Simulation summary

Calculations on the reaction O-H* + O-In(OH)2* → (O)2In(OH)* + H2O (condensation; following O-H* + InMe3 → O-InMe2* + CH4 and then O-InMe2* + H2O → O-InMe(OH)* + CH4 and then O-InMe(OH)* + H2O → O-In(OH)2* + CH4; the grafted In is bonded to one O and one OH of the surface) on a-SiO$_{2}$ surface with an areal OH density of 4.1 × 10¹⁴ cm⁻² (cell area 1.45 nm²) with r2SCAN+rVV10 (remark: not checked against measurements; one patch of a glass that a learned potential made) yield an activation barrier of 0.18 eV, a reverse barrier (from the adsorbed products) of 0.13 eV and an overall barrier (largest rise from any state to a later one, desorption included) of 1.00 eV.